* Al3Zr12Mg (space group P4/mmm), lead-on-aluminum substitution (site 2 of 2), 1 in 6: SevenNet-l3i5 (machine-learned potential) substitution energy 0.62 eV